Computed values

r2SCAN+rVV10 predicts that the reaction Zn(hfac)* + F* + Hhfac(g) → Zn(hfac)2* + HF(g) at a top Zn atom (originally bonded to 4 F and 1 O) on fluorinated wurtzite ZnO (10-10) surface with an F coverage of 11.9 nm⁻² (simulation cell with a 1.34 nm² cross-section parallel to the surface) (remark: not checked against measurements; the surface is metastable, as it has a lower form) has a ligand-uptake reaction energy of -0.62 eV.
r2SCAN+rVV10 gives the reaction PH2C(CH3)3(g) → PHC(CH3)3* + H* (dissociative adsorption; PHC(CH3)3 goes to the Ga atom and H to the As atom) at a threefold atom at the trench's edge and the dimer atom that it bears (bare Ga and bare As) on clean GaAs(001)-(2×4)β2 (cell cross-section 2.55 nm² parallel to the surface) a length of the newly formed P-Ga bond in the product of 2.34 Å and a length of the newly formed H-As bond in the product of 1.51 Å.
HSE06 on r2SCAN geometries predicts that a Zn atom (bonded to 4 O and 1 H; to 4 O without the defect; 1.71 Å from the defect) at interstitial H (charge -1; as H on metal; nearest metals Zn at 1.6 Å, Zn at 1.7 Å, In at 2.7 Å, In at 3.4 Å and Ga at 3.6 Å) in amorphous phase of In-Ga-Zn-O with 5:1:6 cation stoichiometry (remark: such values missed their lab check; a learned potential made the glass; usually not the lowest form at this charge; includes a lasting rearrangement of the glass) has a C_Q (e²qQ/h) of ⁶⁷Zn of 15.8 MHz.
ωB97M-V/SMD//B3LYP-D4 predicts that Si–Ge bond cleavage in Si(OH)3-GeH3 (a cluster model of SiGe) by OH⁻ in aqueous solution (3 additional explicit H₂O, etchant at 1 mol L⁻¹, associative reaction path) (remark: this method missed its lab check) has an electronic energy of the reactant complex relative to the isolated reactants of -87.9 kJ/mol, an E_elec rel. to isolated reactants (TS1, Si-O formation/H transfer) of -43.0 kJ/mol, an Eel(INT1, adduct) − Eel(separated reactants) of -81.7 kJ/mol, a relative electronic energy of TS2 (Si-Ge scission, separated reactants as zero) of -75.5 kJ/mol, an electronic energy of the post-cleavage intermediate Int2 (new ligand on the central atom) relative to the separated-reactant asymptote of -120.3 kJ/mol and a ΔEel of the H-transfer transition state TS3 vs. separated reactants of -90.1 kJ/mol.
LAK on r2SCAN geometries gives an O atom (bonded to 2 In and 1 Zn; 2.78 Å from the defect) at interstitial H (charge -1; as H on metal; nearest metals In at 2.0 Å, In at 2.0 Å, Zn at 2.4 Å, Zn at 2.9 Å and In at 3.1 Å) in amorphous InGaZnO4 of low density (5.53 g/cm³) (remark: such values missed their lab check; a learned potential made the glass; usually not the lowest form at this charge) a ¹⁷O quadrupolar coupling constant C_Q of 5.05 MHz.
PBEsol predicts that the band of the antisymmetric Si-Cl stretch of Cl bonded to Si (mixed with the skeletal bend at Si bonded to C, two Cl and O; one mode per cell) at the reacting site after the step O-H* + Si(nPr)Cl3 → O-Si(nPr)Cl2* + HCl on a-SiO2 terminated by OH at an areal density of 4.1 nm⁻² (cell covering 1.5 square nanometres) (remark: one small patch, and a learned potential made the glass; the product may have lower forms) has an average length of the stretching bonds of 2.062 Å.
HSE06 on r2SCAN geometries gives an O atom (bonded to 3 In and 1 Zn; 3.14 Å from the defect) at an O vacancy holding one H (charge +1; as H on metal; the missing O was bonded to 4 In; nearest metals In at 2.2 Å, In at 2.2 Å, In at 2.5 Å, In at 3.1 Å and Zn at 3.4 Å) in amorphous phase of In-Ga-Zn-O with 10:1:1 cation stoichiometry (remark: such values missed their lab check; a learned potential made the glass) a ¹⁷O quadrupolar coupling constant C_Q of 2.26 MHz.
r2SCAN ΔSCF on r2SCAN+rVV10 geometries predicts that a C atom (bonded to 3 H and C; one of 3 alike) of intact adsorbed NEt3 on pristine Mo(110) (adsorption density 0.89 nm⁻²) (remark: not checked against measurements; the hole is probably overscreened in this small cell; a charge-transfer final state, so the main line may lie higher) has a core-level C 1s binding-energy shift (relative to C bonded to 3 H and C in gaseous NEt3, after adding the adsorbate-free surface's work function) of 0.03 eV and a final-state (screening) part of the C 1s shift (relative to C bonded to 3 H and C in gaseous NEt3, after adding the adsorbate-free surface's work function) of -1.76 eV.
ωB97M-V/SMD//B3LYP-D4 gives the second intermediate in the aqueous cleavage of the Ge-O bond of GeCl2(OH)-OGeH3 (a cluster model of GeO2) by acid hydrolysis with H3O⁺ (3 further explicit waters, etchant at 1 mol/L, associative path; at this point: adduct) a Wiberg bond index of the Ge–O bond to the leaving group of 0.60, a q_IAO(central Ge) of 1.45 e and an IAO charge on the leaving O of -0.78 e.
HSE06 gives the F_O defect in a-In-Ga-O (In/Ga = 3/1) (in place of an O atom that was bonded to Ga at 1.93 and 1.93 Å and In at 2.13 Å, Fermi level at the bottom of the conduction band, with 1/2 F2 and 1/2 O2 as references) (remark: a learned potential made the glass; not checked against measurements; one site in one model; in a larger cell the conduction band may take its electrons) a charged-state formation energy (q = -1) of 2.45 eV.
r2SCAN-D4//ωB97X-D3(BJ) gives the gas-phase dissociative ionization e⁻ + ScCp → Sc + Cp⁺ + 2 e⁻ (remark: not checked against measurements) a thermodynamic threshold (T = 0 K) of 12.14 eV.
PBEsol on r2SCAN geometries predicts that one impact of a neutral 14.3 eV Xe atom on bare Pt(111) surface (polar angle of incidence 45°, impact parameters of 0.70 Å and 1.57 Å with respect to two first-layer Pt atoms, surface temperature 0 K, evaluated when the force on the projectile peaks) (remark: not checked against measurements; one trajectory, not a mean) has a potential energy V (zero for the slab at rest with the projectile far away) of 6.66 eV.